| Crystal | Case | Theory | Remark | per-cell infrared absorption intensity for light polarized normal to the surface [km/mol] |
|---|---|---|---|---|
| α-cristobalite SiO2(101) with 4.9 single silanols per nm² | band of the torsion of OH bonded to Si (mixed with the N-C stretch of CH3 bonded to N; rock of CH3 bonded to C; one mode per cell) at the reacting site after the step O-H* + Hf(NEtMe)4 → O-Hf(NEtMe)3* + HNEtMe, 1.6 nm² cell | r2SCAN+rVV10 | not checked against measurements; the product may have lower forms | 3.7 |
| Si(100)-(2×1), with one H on each dimer atom | band of the antisymmetric N-C stretch of CH3 bonded to N (mixed with the rock of CH3 bonded to N; 2 modes per cell) at the reacting site after the step Si-H* + HfCp(NMe2)3 → Si-Hf(C5H5)(NMe2)2* + HNMe2, 1.2 nm² cell | DFT (PBEsol) | not checked against measurements; the product may have lower forms | 8.4 |